Calculations on copper zinc iridium oxide (CuZn₂IrO₆) (P2₁/c) with r2SCAN+U yield a Cu–O nearest-neighbor distance of 1.85 Å, an Ir–O nearest-neighbor distance of 1.89 Å and a Zn–O nearest-neighbor distance of 1.99 Å.
Calculations on potassium silver titanium sulfide (KAg₃TiS₄) (P4̄3m) with HSE06 yield a calculated direct band gap of 3.02 eV and a calculated Eg^SOC of 2.43 eV.
With r²SCAN, we obtain for Sc3Cu2Ga9 (Immm) an interband contribution to ε2 at 0.5 eV of 74, an interband contribution to ε2 at 0.75 eV of 41, an interband contribution to ε2 at 1 eV of 40, an interband contribution to ε2 at 1.25 eV of 36, an interband contribution to ε2 at 1.5 eV of 31 and an interband contribution to ε2 at 2 eV of 34.
With r²SCAN, we obtain for the Ca-Y-Ga compound CaY₂Ga₂ (P4/mbm) a ħω_p (intraband, unscreened) of 2.51 eV, a lowest principal unscreened plasma frequency of 1.65 eV, a lowest plasmon frequency of 12.90 eV, a Q_LSP (−ε′/ε″) at 633 nm of 0.53, a solar-weighted absorptance of an optically thick sample of 45 % and a fraction of daylight transmitted by a 10-nm-thick film of 38 %.
With r2SCAN+rVV10, we obtain for gallium zirconium fluoride (Ga₂ZrF₆) (C2/m) an E_f of -2.97 eV per atom.
Calculations on the Li-Zr-Ir-Sn compound LiZrIrSn (F4̄3m) with r²SCAN yield a Li–Sn nearest-neighbor distance of 2.80 Å, a Li–Zr nearest-neighbor distance of 2.80 Å and a Zr–Ir nearest-neighbor distance of 2.80 Å.
Calculations on cesium rubidium indium bromide (Cs₃Rb₂InBr₆) (C2/m) with r2SCAN+rVV10 yield an elastic tensor component C11 of 36.0 GPa, an elastic tensor component C12 of 4.9 GPa, an elastic tensor component C13 of 6.2 GPa, an elastic tensor component C22 of 23.6 GPa, an elastic tensor component C23 of 18.1 GPa and an elastic tensor component C33 of 22.5 GPa.
Calculations on CsCeNb2O7 (P4/mmm) with r2SCAN+U yield an electron effective mass for density of states calculations of 1.3 m_0, a conduction-band effective DOS at 300 K of 3.5e+19 per cm³, an E(next same-spin CB) − E(lowest CB) of 0.17 eV, a hole DOS effective mass of 29 m_0, a NV (300 K) of 4e+21 per cm³ and a spacing between the uppermost valence band and the next one of like spin of 1.42 eV.